DFT results

At the HSE06 hybrid DFT level, the zircon-type CrLuO₄ (110) surface (thickness t = 7.4 Å) (remark: doubtful: the run may have ended in a false, metastable or unconverged electronic or spin state) shows a work function of 5.8 eV.